At the r²SCANh level, Zn₂I₅Cl (space group P2₁/m, no. 11) shows an optical dielectric constant of 3.85, a frequency of the softest optical mode at the Brillouin-zone center of 8 cm^-1 and a max. Gamma-point phonon frequency (incl. LO/TO splitting) of 299 cm^-1.
According to r2SCAN meta-GGA, the (0001) face of Ga₇N₆ (space group R3m, no. 160) has a surface energy of 0.78 J m⁻².
At the r2SCAN meta-GGA level, InLa₃Po₆ (space group Cmc2₁, no. 36) shows a total magnetic moment per atom of 0.00 μ_B/atom.
According to r2SCAN meta-GGA, Nb₃TiLaPb₃O₁₄ (space group P1, no. 1) has a formation enthalpy of -2.65 eV per atom.
According to r²SCAN+U, Cu₂BiO₄ (space group I4̄, no. 82) has a total magnetic moment per atom of 0.00 μ_B/atom.
According to r2SCAN meta-GGA, Ti4SiN3 (space group R-3m) has a phonon-limited resistivity at 300 K along the most conductive direction (r2SCAN) of 32.04 μΩ cm, a maximum-to-minimum directional resistivity ratio from the r²SCAN functional of 2.38, an electrical resistivity due to phonon scattering at 77 K, calculated with Ziman's formula and the r2SCAN functional of 3.10 μΩ cm, a r2SCAN phonon-limited TCR at 300 K of 0.441 % per K, a Drude relaxation time at 300 K (r2SCAN) of 8.3 fs and a r2SCAN plasma frequency of 3.86 eV.
According to r²SCAN+rVV10, CuTlSe₄ (space group Pna2₁, no. 33) has a total magnetic moment per atom of 0.00 μ_B/atom.
At the r2SCAN meta-GGA level, Al₂CoSc (space group Cmcm, no. 63) (spin-orbit: if heavy) shows a r2SCAN square-wire resistivity ρ (w = 8 nm, T = 300 K, any SOC correction included) of 32.8 μΩ cm.